Formula; Case; Functional; Remark; Energy relative to O on the surface [eV]
O in a subsurface interstitial site below the N-terminated (10-11) face of TaN in the ε phase; the most weakly bound atom of an adsorbed layer of 9.5 O atoms/nm² (8 per cell), with the others left on the surface, most stable site up to 2.15 Å deep; r2SCAN+rVV10 on rescaled rev-vdW-DF2 geometries; "the same calculation in rev-vdW-DF2 missed its lab check on pure metals; the layer reconstructs the surface, and other reconstructions may be lower; a whole plane shifted sideways, so it may depend on the slab's size; reference state: metastable, as a structure with a displaced host atom lies lower"; 0.17
interstitial O in the Pd(111) subsurface; the most weakly bound atom of an adsorbed layer of 15.1 O atoms/nm² (9 per cell), with the others left on the surface, most stable site 2.15 to 4.3 Å deep; RPBE on rescaled rev-vdW-DF2 geometries; "the same calculation in rev-vdW-DF2 missed its lab check on pure metals; metastable, as a structure with a displaced host atom lies over 1 eV lower; reference state: metastable, as a structure with a displaced host atom lies over 1 eV lower"; -0.57
interstitial O impurity in the subsurface of Ir(211) (stepped); the most weakly bound atom of an adsorbed layer of 15.1 O atoms/nm² (11 per cell), with the others left on the surface, most stable site up to 2.15 Å deep; r2SCAN+rVV10 on rescaled rev-vdW-DF2 geometries; the same calculation in rev-vdW-DF2 missed its lab check on pure metals; -0.20